Calculated properties

Crystal & Space group & Case & Method & Result \\
\hline
ordered Sn₀.₅Si₀.₁Ge₀.₄ & Cm & - & GGA-PBEsol & density of electronic states g(E) within roughly 0.4 eV on either side of the Fermi level 0.115 states/eV per atom; alloy formation enthalpy from the Cm parent compounds SnGe and SnSi 3.412 meV/atom \\
Zr₆CuBi₂ & P6̄2m & - & GGA-PBEsol & density of electronic states g(E) within roughly 0.4 eV on either side of the Fermi level 0.843 states/eV per atom \\
LiZrCu₂Au₂ & Imm2 & - & MS0 & density of electronic states g(E) within roughly 0.4 eV on either side of the Fermi level 0.505 states/eV per atom \\
W₂Mo₇Pt₃ & Pm & neutral Mo-site vacancy (VMo) (site 3 of 4), 24-site supercell & HSE03 & density of electronic states g(E) within roughly 0.4 eV on either side of the Fermi level 0.722 states/eV per atom \\
Zr₁₀MnSb₅ & C2 & neutral Sb-site vacancy (VSb) (next to 10 Zr), 32-site supercell & GGA-PBEsol & density of electronic states g(E) within roughly 0.4 eV on either side of the Fermi level 0.924 states/eV per atom; electron spin polarization in an energy window around E_F 3.59 %; net spin magnetic moment per cell 3 μB; maximum spin magnetic moment on a single atom 2.021 μB \\
SrLa₃Ti₄O₁₂ & Pmm2 & - & r²SCAN & density of electronic states g(E) within roughly 0.4 eV on either side of the Fermi level 0.382 states/eV per atom \\
Hf₂Ni₁₂P₇ & P6̄ & substitutional Ti on the Hf site (TiHf) (15-fold site), 1 in every 4 substituted & GGA-PBEsol & density of electronic states g(E) within roughly 0.4 eV on either side of the Fermi level 0.494 states/eV per atom \\
PtNi2Cu3Al6 & P4mm & Ag substituting for Ni (site 1 of 2), 1 in 8 & HSE & density of electronic states g(E) within roughly 0.4 eV on either side of the Fermi level 0.179 states/eV per atom \\
ZrSi2 & C2/c & V substituting for Zr, 1 in 10 & HSE & density of electronic states g(E) within roughly 0.4 eV on either side of the Fermi level 0.257 states/eV per atom \\
Ca₂RuIrSn₄ & Amm2 & substitutional Cu on the Ir site (CuIr), 1 in every 4 substituted & GGA-PBEsol & density of electronic states g(E) within roughly 0.4 eV on either side of the Fermi level 0.452 states/eV per atom \\
Zr4V2C3N3 & P3m1 & - & OFR2 & density of electronic states g(E) within roughly 0.4 eV on either side of the Fermi level 0.423 states/eV per atom; electron spin polarization in an energy window around E_F 21.33 %; maximum spin magnetic moment on a single atom 1.525 μB \\
RhCuAl₂ & Cmme & - & LAK & density of electronic states g(E) within roughly 0.4 eV on either side of the Fermi level 0.110 states/eV per atom \\